Computed values

Ca3TiO4 (R-3m) was studied in r2SCAN+U, where its cell volume per atom equals 13 Å³/atom.

orpiment (As$_{2}$S$_{3}$) was studied in diffusion Monte Carlo on cohesion (with LDA's fixed nodes, against r2SCAN+rVV10), where its DMC correction to the cohesive energy equals -0.16 eV atom⁻¹.

CoGe$_{3}$MnTe$_{9}$Zn$_{4}$ (Cm) was studied in LDA+U, where its spin-spiral twist rate from the generalised Bloch theorem equals 358 ° per nm.

CuIrO2 (R-3m) was studied in r²SCAN, where its site magnetic moment (max.) equals 0.58 μ_B, its magnetization equals 0.00 T, its magnitude of the spin polarisation P at the Fermi energy equals 0.00 % and its energy of the lowest non-ferromagnetic order relative to the ferromagnetic state equals -25 meV per magnetic atom.

RhOSe (P-3) was studied in r2SCAN+rVV10 (remark: the magnetic order is undecided), where its site magnetic moment (max.) equals 0.20 μ_B, its magnetization equals 0.05 T, its magnitude of the spin polarisation P at the Fermi energy equals 22 % and its energy of the lowest non-ferromagnetic order relative to the ferromagnetic state equals 0.0 meV per magnetic atom.

H$_{3}$Mn$_{4}$ (P$\bar{4}$2m) was studied in r²SCAN, where its site magnetic moment (max.) equals 3.00 μ_B, its magnetization equals 0.00 T, its magnitude of the spin polarisation P at the Fermi energy equals 0.00 % and its energy of the lowest non-ferromagnetic order relative to the ferromagnetic state equals -124 meV per magnetic atom.

KNaNpO$_{3}$ (P$\bar{1}$) was studied in r²SCAN, where its cell volume per atom equals 16 Å³/atom.

Within r²SCAN, Cu$_{2}$O$_{4}$Ti (P$\bar{1}$) is found to have an energy of the lowest non-ferromagnetic order relative to the ferromagnetic state of -25.6 meV per magnetic atom.

Within r²SCAN, LaN$_{3}$Sc$_{2}$ (P$\bar{3}$m1) is found to have a calculated minimum direct band gap of 0.65 eV.

Al$_{5}$InMn$_{3}$ (Cmcm) was studied in r²SCAN, where its density ρ equals 4.58 g/cm3, its decomposition energy (negative if stable) equals 201 meV atom⁻¹, its crystal binding energy relative to isolated atoms equals 3.39 eV atom⁻¹ and its N(E$_{F}$) equals 0.42 per eV per atom.

ScMo2(BO3)3 (P-3c1) was studied in r2SCAN+U, where its bulk modulus K equals 187 GPa.

L10 FePd (P4/mmm) was studied in r²SCAN, where its magnetisation μ_0M computed with the r²SCAN functional equals 1.49 T.

Within r²SCAN, CuO$_{4}$Rb$_{2}$V (C2/c) is found to have an E$_{f}$ of -2.1 eV atom⁻¹.

Within r²SCAN, FeGe$_{3}$Mn$_{3}$ (C2/m) is found to have a magnetization M of 1.7 Bohr magnetons per atom.

Within r2SCAN+rVV10, Mg3AgSb3 (R-3m) is found to have a magnetization M of 0.0 Bohr magnetons per atom.

Fe$_{4}$MnN$_{5}$ (I$\bar{4}$) was studied in r²SCAN, where its shear modulus G equals 56 GPa and its Young's modulus E equals 150 GPa.